We ran r2SCAN on Sc5Al2Bi2 (space group Cmce) and found that its unscreened plasma energy of free electrons is 1.67 eV, its least unscreened plasma energy over polarisations is 0.83 eV, its lowest plasmon is 14.63 eV, its sunlight absorbed by an opaque piece is 51 %, its daylight through a 10 nm film is 37 % and its width of hyperbolic range is 0.00 eV.

When strontium indium plutonium chloride (SrInPuCl6) (space group No. 163) is calculated with r2SCAN+rVV10 shifted to the HSE06 gap, the refractive index at long wavelengths is 1.72, the electronic permittivity is 2.95, the refractive index at 589 nm is 1.75, the birefringence at long wavelengths is 0.035, the birefringence at 589 nm is 0.037 and the Abbe number is 35.

We ran r2SCAN on HfFeRhGa (space group F-43m) and found that its magnetic moment is 0.00 μB per atom.

When RhSi2O(PO4)3 (space group No. 150) is calculated with r2SCAN, the electron mass (along c) is 14 m_e.

We ran r2SCAN+U on potassium magnesium plutonium chloride (KMgPuCl6) (space group No. 163) and found that its mean Bader basin volume (K) is 22.5 Å³, its mean Bader basin volume (Mg) is 5.6 Å³, its mean Bader basin volume (Pu) is 20.7 Å³ and its mean Bader basin volume (Cl) is 35.6 Å³.

We ran r2SCAN+rVV10 on La8Bi4SbTe3 (space group No. 166) and found that its interband ε2 (0.5 eV) is 1.4, its interband ε2 (0.75 eV) is 0.54, its interband ε2 (1 eV) is 0.33, its interband ε2 (1.25 eV) is 0.59, its interband ε2 (1.5 eV) is 3.9 and its interband ε2 (2 eV) is 7.7.

When Ba3CaPt2 intermetallic (space group No. 12) is calculated with r2SCAN+rVV10, the electrons per atom (filled shells, Ba 5p) is 6.0, the band centre from the Fermi level (filled shells, Ba 5p) is -14.05 eV, the electrons per atom (filled shells, Pt 5d) is 9.5 and the band centre from the Fermi level (filled shells, Pt 5d) is -2.97 eV.

When Ni6Pt5Ga (space group Immm) is calculated with r2SCAN, the magnetisation is 0.46 T and the spin polarisation at Fermi level is -65 %.